Computed values

Compound; Symmetry; Method; Remark; Result
TaNbW; Cmcm; r2SCAN; -; "shortest Nb–W distance 2.78 angstrom; shortest Ta–W distance 2.78 angstrom"
rhombohedral Ba2AlNbS6; R-3m; r2SCAN; -; "Ba 5p PDOS per atom integrated over occupied states 6.0; centroid of the occupied Ba 5p PDOS (E_VBM = 0) -12.83 eV; Al 3p PDOS per atom integrated over occupied states 1.8; Nb 4d PDOS per atom integrated over occupied states 3.8; S 3p PDOS per atom integrated over occupied states 4.9; centroid of the occupied S 3p PDOS (E_VBM = 0) -2.56 eV"
triclinic N2O4; P-1; r2SCAN+rVV10; -; "density-of-states mass of conduction electrons 5.7 m0; conduction-band effective DOS at 300 K 3.4e+20 cm⁻³; energy separation between the two lowest conduction bands 0.84 eV; hole effective mass mh* 1.6 m0; effective hole mass for density of states calculations 5.8 m0; Nv at 300 K 3.5e+20 cm⁻³"
orthorhombic ScPtAg; Cmcm; r2SCAN; -; "mean Sc Bader volume 10.1 Å³; mean Pt Bader volume 23.6 Å³; mean Ag Bader volume 18.7 Å³"
Mn4AlGeC2; P-6m2; r2SCAN; -; formation energy from the elements -0.12 eV per atom
NbAu2; P6/mmm; r2SCAN; -; D(EF) 0.27 per eV per atom
Hf2SnC MAX phase; -; r2SCAN; -; "electric field gradient Vzz at C 0.16 ×10²¹ V/m²; EFG asymmetry parameter η at the C site 0.00"
tetragonal SrMg4Pd2; P4_2/mnm; r2SCAN; -; resistivity–mean free path product along the worst axis 15.5 ×10⁻¹⁶ Ω m²
orthorhombic Ca2Pd2Au; Immm; r2SCAN; -; "second-order elastic constant C44 18.4 GPa; second-order elastic constant C55 17.6 GPa; second-order elastic constant C66 38.3 GPa"
triclinic Tl5V2Cl12; P-1; r2SCAN+U+rVV10; -; "hull distance 82 meV/atom; mass density 4.54 g/cm³; spin-orbit-corrected formation energy per atom -1.181 eV per atom"
monoclinic ZnAl2SiO6; C2/c; HSE06; -; calculated E_gap 5.69 eV
monoclinic AuSn3P; P2_1/m; r2SCAN+rVV10; -; "real part of the dielectric constant at a wavelength of 633 nm -5.5; Im(ε) at 633 nm 23"
GdYAl6; P-6m2; r2SCAN; -; "Al 3p PDOS per atom integrated over occupied states 2.1; mean energy of the filled aluminum 3p states measured from the Fermi level -3.17 eV"
tetragonal MgMoRu2; P4/mmm; r2SCAN; -; "Drude plasma energy ħΩ_p 4.39 eV; root-mean-square Fermi velocity 4.59 ×10⁵ m/s; ρλ 13.8 ×10⁻¹⁶ Ω m²; min. plasma freq. 2.83 eV; maximum plasma frequency 4.99 eV; resistivity–mean free path product along the best axis 10.7 ×10⁻¹⁶ Ω m²"
tetragonal BaPr2Sc2O7; P4_2/mnm; r2SCAN; -; "mn* parallel to the (001) plane 0.57 m0; electron effective mass along c 15 m0"
LaRh3GaB; Cmcm; r2SCAN; -; "Drude plasma energy ħΩ_p 1.62 eV; root-mean-square Fermi velocity 3.37 ×10⁵ m/s; ρλ 67.5 ×10⁻¹⁶ Ω m²; min. plasma freq. 1.35 eV; maximum plasma frequency 1.95 eV; resistivity–mean free path product along the best axis 46.7 ×10⁻¹⁶ Ω m²"
tetragonal BaMg2CoGa; P4/mmm; r2SCAN; -; "d ln M/d ln V 2.30; hydrostatic bulk modulus 44.5 GPa"
monoclinic Ca3Au7Si2; P2/m; r2SCAN; -; D(EF) 0.32 per eV per atom
orthorhombic La2Mg3Ag4; Cmce; r2SCAN; -; "electric field gradient Vzz at La -2.62 ×10²¹ V/m²; EFG asymmetry parameter η at the La site 0.91; unsigned quadrupole coupling constant (QCC) of La 13.0 MHz; highest La NQR frequency 2.54 MHz"
orthorhombic GaTa4Te6Se2; Imm2; r2SCAN+rVV10; -; "mean Ga Bader volume 17.7 Å³; mean Ta Bader volume 15.7 Å³; mean Te Bader volume 33.0 Å³; mean Se Bader volume 27.9 Å³"
monoclinic KSH; P2_1/m; r2SCAN; -; average volume per atom 23.1 Å³/atom
tetragonal Sr2PtZn3Al4; P-4m2; r2SCAN; metallic, and in good metals electrons carry most of the heat; "B/G ratio 2.09; longitudinal acoustic velocity 4.45 km s⁻¹; shear wave velocity 2.40 km s⁻¹; average sound velocity 2.68 km s⁻¹; TD 292 K; κ_min 0.69 W m⁻¹ K⁻¹"
monoclinic InSnF7; P2_1/c; r2SCAN; -; average volume per atom 13.3 Å³/atom
tetragonal Ru2Si; I4/mmm; r2SCAN; -; "interband part of Im ε(ω) at a photon energy of 3 eV 17; interband part of Im ε(ω) at a photon energy of 5 eV 8.6"